DFT results

crystal & space group & case & method & remark & result \\
\hline
gray tin (tin) & - & -0.8% uniaxial strain along [001] & GFN1-xTB (tight binding) & - & E_strain 0.248 meV atom⁻¹; uniaxial normal stress (compression negative) -0.273 GPa \\
trigonal Mn2NiPt9 & P-3m1 & +1.6% biaxial strain in the (0001) plane & HSE06 & doubtful & E_strain 8.280 meV atom⁻¹; mean in-plane stress (negative in compression) 5.421 GPa \\
Rb2K2SeS & Pmn21 & +1% biaxial strain in the (010) plane, other dimensions held & PET-OMat-S (machine-learned potential) & - & E_strain 0.917 meV atom⁻¹; mean in-plane stress (negative in compression) 0.400 GPa \\
trigonal AsClSe & P3m1 & +3% biaxial strain in the (0001) plane, other dimensions held & r²SCAN+D4 & - & E_strain 14.13 meV atom⁻¹; mean in-plane stress (negative in compression) 3.058 GPa \\
monoclinic C2LiO2 & C2/m & +2% biaxial strain in the (010) plane, other dimensions held & mBEEF & - & E_strain 1.875 meV atom⁻¹; mean in-plane stress (negative in compression) 2.600 GPa \\
cubic Bi12O20Sn & I23 & -1.2% uniaxial strain along [111] & PBEsol & - & E_strain 0.504 meV atom⁻¹; uniaxial normal stress (compression negative) -0.836 GPa \\
tetradymite Bi2STe2 & - & +3.6% shear strain between [11-20] and [0001] & rev-vdW-DF2 & - & E_strain 2.567 meV atom⁻¹; shearing stress 0.685 GPa \\
SiO2 & P6322 & +2.4% uniaxial strain along [0001] & SCAN+rVV10 & - & E_strain 6.770 meV atom⁻¹; uniaxial normal stress (compression negative) 5.046 GPa \\
wurtzite gallium nitride & - & +1.2% uniaxial strain along [1-100] & GFN1-xTB (tight binding) & - & E_strain 0.850 meV atom⁻¹; uniaxial normal stress (compression negative) 1.748 GPa \\
rhombohedral BrH3S & R3m & -3% uniaxial strain along [1-100] & optB88-vdW & - & E_strain 0.968 meV atom⁻¹; uniaxial normal stress (compression negative) -0.639 GPa \\
RuAl2 & Fddd & -1.5% uniaxial strain along [010] & MACE-MPA-0 (machine-learned potential) & - & E_strain 2.894 meV atom⁻¹; uniaxial normal stress (compression negative) -4.522 GPa \\
rhombohedral Hg5Se2Te3 & R3m & -0.75% uniaxial strain along [1-100] & SevenNet-l3i5 (machine-learned potential) & - & E_strain 0.209 meV atom⁻¹; uniaxial normal stress (compression negative) -0.259 GPa \\
tetragonal MnPt & P4/mmm & -1.6% uniaxial strain along [001] & PBEsol & - & E_strain 1.779 meV atom⁻¹; uniaxial normal stress (compression negative) -2.673 GPa \\
α-tungsten & - & +0.75% uniaxial strain along [110] & PET-MAD-S 1.6 (machine-learned potential) & - & E_strain 0.790 meV atom⁻¹; uniaxial normal stress (compression negative) 2.229 GPa \\
tetragonal AgBiOTe & P4/nmm & +2.25% shear strain between [001] and [110] & PBEsol & - & E_strain 1.137 meV atom⁻¹; shearing stress 0.796 GPa; density of states N(E) averaged over approximately E_F ± 0.2 eV 0.056 states/eV per atom \\
wurtzite GaP & P63mc & +3% biaxial strain in the (11-20) plane & LDA & - & E_strain 21.01 meV atom⁻¹; mean in-plane stress (negative in compression) 5.432 GPa \\
monoclinic Ge2PbSi & C2/m & +3% uniaxial strain along [010] & HSE06 & - & E_strain 7.101 meV atom⁻¹; uniaxial normal stress (compression negative) 2.875 GPa \\
rhombohedral Ge7Si3 & R3m & +0.8% biaxial strain in the (11-20) plane & MACE-MPA-0 (machine-learned potential) & - & E_strain 1.386 meV atom⁻¹; mean in-plane stress (negative in compression) 1.225 GPa \\
CsZnBiF6 & P312 & -1% biaxial strain in the (10-10) plane & MACE-MPA-0 (machine-learned potential) & - & E_strain 0.392 meV atom⁻¹; mean in-plane stress (negative in compression) -0.276 GPa \\
monoclinic Ge5Si3 & Pm & +3.6% biaxial strain in the (001) plane & Tersoff (force field) & - & E_strain 29.99 meV atom⁻¹; mean in-plane stress (negative in compression) 5.844 GPa \\
trigonal Ga3InP3Sb & P3m1 & -1.6% biaxial strain in the (11-20) plane & r²SCAN+D3(BJ)-ATM+SOC & - & E_strain 5.753 meV atom⁻¹; mean in-plane stress (negative in compression) -2.488 GPa \\
Cu2ZnGeTe4 & I-4 & +2% uniaxial strain along [100], other dimensions held & r2SCAN & - & E_strain 2.638 meV atom⁻¹; uniaxial normal stress (compression negative) 1.516 GPa \\
orthorhombic Ba2Ga4InMgZn2 & C222 & -1.5% biaxial strain in the (001) plane & r2SCAN & - & E_strain 3.484 meV atom⁻¹; mean in-plane stress (negative in compression) -1.607 GPa \\
monoclinic Ge5S2SnTe4 & Cm & +1% uniaxial strain along [100] & r2SCAN & - & E_strain 0.318 meV atom⁻¹; uniaxial normal stress (compression negative) 0.375 GPa \\
monoclinic Al2Ga4N4PSb & Cm & +3% biaxial strain in the (100) plane, other dimensions held & PET-OMat-S (machine-learned potential) & - & E_strain 23.02 meV atom⁻¹; mean in-plane stress (negative in compression) 7.536 GPa \\
orthorhombic tellurium dioxide & Fdd2 & +3% biaxial strain in the (001) plane, other dimensions held & PET-MAD-S 1.6 (machine-learned potential) & - & E_strain 11.00 meV atom⁻¹; mean in-plane stress (negative in compression) 3.469 GPa \\
antiperovskite Ca3OSn & Pm-3m & +2.25% biaxial strain in the (110) plane, other dimensions held & r2SCAN & - & E_strain 10.48 meV atom⁻¹; mean in-plane stress (negative in compression) 3.167 GPa \\
monoclinic CuNbO3 & C2/m & -1.5% biaxial strain in the (100) plane & r2SCAN & - & E_strain 1.762 meV atom⁻¹; mean in-plane stress (negative in compression) -1.375 GPa \\
tetragonal Al3Au4 & I4/mmm & +3.6% shear strain between [110] and [001] & SevenNet-0 (machine-learned potential) & - & E_strain -4.270 meV atom⁻¹; shearing stress -0.276 GPa \\
tetragonal AuV8 & I4/mmm & -1% biaxial strain in the (001) plane & PET-OMat-S (machine-learned potential) & - & E_strain 2.029 meV atom⁻¹; mean in-plane stress (negative in compression) -2.361 GPa \\
8H-ZnS & P63mc & -0.8% biaxial strain in the (11-20) plane & r2SCAN & - & E_strain 1.094 meV atom⁻¹; mean in-plane stress (negative in compression) -1.120 GPa \\
α-calcium fluoride & - & -2% uniaxial strain along [110] & r2SCAN & - & E_strain 1.771 meV atom⁻¹; uniaxial normal stress (compression negative) -2.115 GPa \\